DFT results

* K2Ag4Se3 in C2/m: r2SCAN+SOC spin-orbit-induced spin splitting in the valence band 0.00 meV, valence-band spin-splitting strength α_v 0.00 eV Å, CB spin splitting 0.00 meV, k-linear conduction-band spin-splitting coefficient 0.00 eV Å
* FrCuF4 in P4/mbm: r²SCAN V/N 17 A^3/atom
* La2IrAg in Pnma: r²SCAN E_form -0.6 eV atom⁻¹
* HgAuO2 in P-1: r²SCAN mean Bader effective charge Q_B of Hg 1.00 e, mean Bader effective charge Q_B of Au 0.81 e, mean Bader effective charge Q_B of O -0.91 e
* ScMoB4 in P6/mmm: r²SCAN Sc 3d partial density of states at the Fermi level per eV per Sc atom 0.28, Mo 4d partial density of states at the Fermi level per eV per Mo atom 0.99, B 2p partial density of states at the Fermi level per eV per B atom 0.13
* BaTmCo4O7 in P1: r2SCAN+U shifted to the HSE06 gap real part of the refractive index at 589 nm with the electric field 50° off the a axis 2.25, refractive index at 589 nm at 24° to the c axis 2.28, refractive index n at 21° from [010] (λ = 589 nm) 2.41
* In7Bi in Fm-3m: r²SCAN E_form 0.0 eV atom⁻¹
* Y6GaSe4 in Cmcm: r2SCAN+rVV10 volume magnetization μ_0M 0.054 T, spin polarization of the density of states at the Fermi level -1 %
* Mg4Rh3 in I4/mmm: r²SCAN Im ε_inter at ħω = 3 eV 9.4, Im ε_inter at ħω = 5 eV 5.6
* Sc2HfP in Cmcm: r²SCAN volume-normalised absorption cross-section of a small spherical particle in water over 400–700 nm 17 μm²/μm³, volume-normalised absorption cross-section of a small spherical particle in water over 700–1350 nm 6.1 μm²/μm³
* Cd3BeO4 in Pmn2_1: r²SCAN principal EFG component V_zz at the Be site -0.064 ×10²¹ V/m², asymmetry parameter η of the Be EFG tensor 0.25, Be quadrupolar coupling magnitude 0.082 MHz, highest-frequency Be NQR line 0.041 MHz
* Y5Sb4Te in I4/m: r2SCAN+rVV10 product of resistivity and electron mean free path along the least favourable axis 37.5 ×10⁻¹⁶ Ω m²